zinc blende gallium(III) arsenide, substitutional N impurity at the As site paired with the H interstitial (N_As–Hᵢ), charge +1, atom: As with 4 Ga at 2.38 to 2.49 Å, 3.6 Å from the defect by r2SCAN ΔSCF (remark: such values missed their lab check; one k-point can split like atoms by about 0.3 eV) => core-level As 3d binding-energy shift (relative to the perfect crystal) 0.40 eV, initial-state part of the As 3d shift (relative to the perfect crystal) 0.41 eV, final-state (screening) part of the As 3d shift (relative to the perfect crystal) -0.01 eV
diamond-cubic Ge in Fd-3m, As on Ge's site next to As on Ge's site, at the measured lattice, charge 0, atom: As with 3 Ge at 2.42 Å, part of the defect by PBEsol ΔSCF on r2SCAN geometries (remark: such values missed their lab check; one k-point can split like atoms by about 0.3 eV; less sure, as charge may have moved towards the hole) => core-level As 3d binding-energy shift (relative to As on Ge's site at charge +1) -1.07 eV